Sr2IrCuO6 [No. 87] was studied in PBEsol+SOC (remark: not the ground state), where its net magnetic moment μ equals 0.0 μB/atom.

Within mBEEF, a palladium-on-gold substitution in Zr2AuAl2 [No. 12] (25% Pd-doped) is found to have a DOS within ~0.4 eV of E_F of 0.634 states/eV per atom.